Computed values

When an O atom (bonded to 2 In and 1 Ga; 3.29 Å from the defect) at interstitial H (charge -1; as a hydroxyl; nearest metals Ga at 2.4 Å, Ga at 2.4 Å, In at 2.6 Å, In at 2.7 Å and In at 2.9 Å) in amorphous InGaZnO4 cooled from the melt at 3 K/ps is calculated with r2SCAN meta-GGA (remark: such values missed their lab check; a learned potential made the glass; metals trap two of the electrons, and in HSE06 such forms are almost never as stable as charge +1), the C_Q(¹⁷O) is 5.49 MHz and the electric field gradient asymmetry parameter is 0.34.